{"formula": "Cu₈PdSc₃", "sg": "P3m1", "case": "neutral Pd-on-Sc antisite (next to 12 Cu and 4 Sc), periodic cell with 36 atoms", "xc": "DFT-PBEsol", "density of states within about 0.4 eV of the Fermi level [states/eV per atom]": 0.578}
{"formula": "CoNiPdPt", "sg": "I4̄m2", "case": "neutral C in an interstitial position, periodic cell with 32 atoms", "xc": "DFT-r2SCAN", "density of states within about 0.4 eV of the Fermi level [states/eV per atom]": 0.945, "spin polarisation near the Fermi level [%]": -59.37, "largest spin moment on one atom [μB]": 2.161}
{"formula": "AgIr₃Sc₄", "sg": "R3̄m", "xc": "TASK", "density of states within about 0.4 eV of the Fermi level [states/eV per atom]": 0.419}
{"formula": "Pd12Ag3Ge", "sg": "P4/mmm", "case": "neutral Pd vacancy (site 1 of 5), 32-atom cell", "xc": "DFT-PBEsol", "density of states within about 0.4 eV of the Fermi level [states/eV per atom]": 0.935}
{"formula": "CrMo₃W₅", "sg": "Imm2", "xc": "HISS", "density of states within about 0.4 eV of the Fermi level [states/eV per atom]": 0.343}
{"formula": "Pt₇Sr₃Zn₂", "sg": "C2/m", "xc": "SOGGA", "density of states within about 0.4 eV of the Fermi level [states/eV per atom]": 0.470}
{"formula": "CaZn2Ga3", "sg": "P6/mmm", "xc": "DFT-HSE06", "density of states within about 0.4 eV of the Fermi level [states/eV per atom]": 0.295}
{"formula": "Cu₃O₄Y", "sg": "Pm3̄n", "case": "neutral Y monovacancy, periodic cell with 32 atoms", "xc": "DFT-r2SCAN", "density of states within about 0.4 eV of the Fermi level [states/eV per atom]": 0.444}
{"formula": "FeCo4Ga3", "sg": "P4/mmm", "case": "neutral Co-on-Ga antisite (8-fold site), 32-atom cell", "xc": "r2SCAN+rVV10", "density of states within about 0.4 eV of the Fermi level [states/eV per atom]": 0.444, "spin polarisation near the Fermi level [%]": -9.35, "largest spin moment on one atom [μB]": 3.036}
{"formula": "Ru₂Si₂U", "sg": "C2/m", "case": "substitutional Zr on the U site, on 1 of 6 sublattice sites", "xc": "HISS", "density of states within about 0.4 eV of the Fermi level [states/eV per atom]": 0.293, "spin polarisation near the Fermi level [%]": 0.85, "net spin moment of the cell [μB]": 2.072, "largest spin moment on one atom [μB]": 1.961}
{"formula": "V", "sg": "Im3̄m", "case": "substitutional As, on 1 of 32 sublattice sites", "xc": "BEEF-vdW", "density of states within about 0.4 eV of the Fermi level [states/eV per atom]": 1.577}
{"formula": "Mo₅Nb₄", "sg": "P3̄m1", "xc": "optPBE-vdW", "density of states within about 0.4 eV of the Fermi level [states/eV per atom]": 0.578}
{"formula": "ordered GaAs₀.₃₇₅Sb₀.₆₂₅", "sg": "P1", "case": "neutral Ga monovacancy (site 6 of 8), periodic cell with 32 atoms", "xc": "DFT-HSE06", "density of states within about 0.4 eV of the Fermi level [states/eV per atom]": 0.191}
{"formula": "CHfNNb", "sg": "P4mm", "xc": "rev-vdW-DF2", "density of states within about 0.4 eV of the Fermi level [states/eV per atom]": 0.354}
{"formula": "AlSbSe₄", "sg": "C2/m", "xc": "DFT (LDA)", "density of states within about 0.4 eV of the Fermi level [states/eV per atom]": 0.503}
{"formula": "ordered Ba₀.₅Ca₀.₅CuSi", "sg": "P3̄m1", "case": "neutral native Ca interstitial, periodic cell with 24 atoms", "xc": "optPBE-vdW", "density of states within about 0.4 eV of the Fermi level [states/eV per atom]": 0.517}